Computed values

crystal, system, theory, remark, result
wurtzite AlN doped with 16.7% Sc on the cation sites, "(0001) film, +2% biaxial strain, one Al40Sc8N48 SQS", HSE06 on r2SCAN+rVV10 geometries, this method missed its lab check, calculated electronic band gap (counting any defect levels) 4.76 eV
elementary step *MoO2F2 + *BH2 → *MoO2F + *BH2F on the Mo(110) surface, -, harmonic transition-state theory on r2SCAN+rVV10//rev-vdW-DF2, "the same calculation in rev-vdW-DF2 missed its lab check on barriers; the saddle is only one stage's, and another may be higher; DFT didn't follow the whole path", "log10 of the forward reaction rate per site in s⁻¹ at unit coverages and 200 °C 3.5; log10 of the forward reaction rate per site in s⁻¹ at unit coverages and 300 °C 5.1; log10 of the forward reaction rate per site in s⁻¹ at unit coverages and 400 °C 6.2; log10 of the reverse rate constant in s⁻¹ at 300 °C, per site at unit coverages 5.6"